{"compound": "Mg4 Rb1 Sb3", "space_group": "R-3m, #166", "system": "Bi_Mg center (4-fold site), on 1 of 16 sublattice sites", "method": "DFT-PBEsol", "substitution energy [eV]": 1.83}